compound	space group	functional	remark	result
trigonal RbNaPb$_{2}$As$_{2}$	P3m1	r2SCAN+rVV10	-	electron effective mass 0.27 m_0
tetragonal RhPtZnAl	P4mm	r2SCAN	elastically unstable	elastic stiffness C11 218 GPa; elastic stiffness C12 233 GPa; elastic stiffness C13 158 GPa; elastic stiffness C33 306 GPa; elastic stiffness C44 105 GPa; elastic stiffness C66 108 GPa
triclinic C$_{19}$H$_{21}$NO$_{3}$	P1	r2SCAN+rVV10	-	formation energy per atom -0.2 eV per atom
orthorhombic ScNbFe	Amm2	r2SCAN	-	total magnetic moment per atom 0.4 μB/atom